{"compound": "(10-10) face of GaN with one F adsorbed on each topmost Ga site and one H on each topmost N site", "system": "etch step *Ga + *NH + HCl(g) + H2O(g) → *Ga-Cl + *NH-H + H2O(g) (HCl splitting its H-Cl bond over Ga and NH, with H2O as the proton's relay), simulation cell of 0.99 nm²", "method": "r2SCAN+rVV10", "remark": "the product has a lower form", "d(Ga–Cl) of the new bond in the product [Å]": 2.22, "d(N–H) of the new bond in the product [Å]": 1.03}